Simulation summary

formula, symmetry, theory, "electrons per atom (filled shells, P 3p)", "band centre from the Fermi level (filled shells, P 3p) [eV]"
LaNi₅P₃, "Cmcm, no. 63", DFT-r2SCAN, 3.8, -5.12